First-principles data

r²SCAN+rVV10 gives Ni3PtO8 (space group P-3m1) an enthalpy of mixing ΔH_mix from the P-3m1 end members NiO₂ and PtO₂ of 24.04 meV per atom.

r²SCAN+rVV10 predicts that NiPtO₄ (space group P2/m, No. 10) has an enthalpy of mixing ΔH_mix from the P-3m1 end members NiO₂ and PtO₂ of 28.71 meV per atom.